Computed values

PBEsol ΔSCF on HSE06 geometries gives a Ge atom (bonded to 2 O at 1.75 to 2.04 Å and 2 Ge at 2.43 to 2.45 Å; 2.5 Å from the defect's centre; 1.0 Å into the Ge from the interface) at interstitial H (charge +1; 0.1 Å into the amorphous GeO2 from the interface) in a stack of GeO2 on Ge(001) (remark: atoms' shifts narrowly missed their lab check; one small model of the interface; a final state kept from drawing electrons into an empty level) a BE(Ge 2p) − mean BE(Ge 2p inside defect-free Ge) of 1.33 eV, a Ge 2p ΔBE (initial-state part, ref. mean BE inside the Ge without the defect) of 0.86 eV and a core-hole relaxation contribution to the Ge 2p photoelectron binding-energy shift, with zero at the mean line inside the defect-free germanium of 0.47 eV.

HSE06 hybrid DFT gives near-interface O vacancy in HfO₂/Si(001) (6.5 Å into the amorphous HfO2 from interface 1, the upper (001) face of Si against HfO2, total charge 0, reaction: the O vacancy + H2 → 2 H on its cations) (remark: one path at one site in one model; the H2 is bound to the site; a doubtful saddle; no saddle lies above both ends; not checked against measurements) a reverse barrier of 2.01 eV.

harmonic transition-state theory on optB88-vdW//rev-vdW-DF2 gives cyclo[CH(SiI₃)CHCHCHCH]* -> (Cp)* + SiI₃* on Co/Si-terminated CoSi₂(110) (remark: the same calculation in rev-vdW-DF2 missed its lab check on barriers) a decadic logarithm of the forward rate coefficient in s⁻¹ at 200 °C of 6.7, a decadic logarithm of the forward rate coefficient in s⁻¹ at 300 °C of 8.1, a decadic logarithm of the forward rate coefficient in s⁻¹ at 400 °C of 9.1, a log10 of the site-normalized backward rate constant in s⁻¹ at unit coverages, 300 °C of -1.7 and a log₁₀ of the surface reaction probability per collision from the gas phase at 300 °C of 0.0.

r²SCAN on HSE06 geometries gives a defect pair of substitutional B on the Al site and interstitial N in aluminum nitride (AlN) (charge 0, spin 1/2, about Cs symmetry, nucleus: Al with 4 N at 1.86 to 1.88 Å, 2.93 Å from the atom with the most spin) a ²⁷Al quadrupolar coupling constant of 5.28 MHz and a Voronoi spin population of the atom of 0.002 electrons.